compound, system, theory, result
WSe2 (tungsten diselenide), "primary Se recoil, 2H polytype, bonded to 3 W, 150-atom cell at 0 K, at r2SCAN+rVV10's lattice, kicked about 3° off [10-10], 65° from pointing at a bonded neighbour, on a line that passes 1.5 Å from the W atom 3.9 Å ahead, one trajectory after a recoil of 51.4 eV", r²SCAN molecular dynamics, time of the highest potential energy 132.6 fs; distance of the struck atom from its site (at the highest potential energy) 6.40 Å; closest Se-Se approach in the cell 1.79 Å; closest Se-W approach in the cell 1.95 Å; closest W-W approach in the cell 2.32 Å
Sb2Te3 (antimony(III) telluride), "primary Sb recoil, tetradymite structure, bonded to 6 Te, 140-atom cell at 0 K, at r2SCAN+rVV10's lattice, kicked along [-0.38 -0.62 1 0.15], 31° from pointing at a bonded neighbour, on a line that passes 1.5 Å from the Te atom 2.6 Å ahead, one trajectory after a recoil of 7.57 eV", r²SCAN molecular dynamics, time of the highest potential energy 191.2 fs; distance of the struck atom from its site (at the highest potential energy) 2.49 Å; closest Sb-Sb approach in the cell 3.18 Å; closest Sb-Te approach in the cell 2.28 Å; closest Te-Te approach in the cell 2.42 Å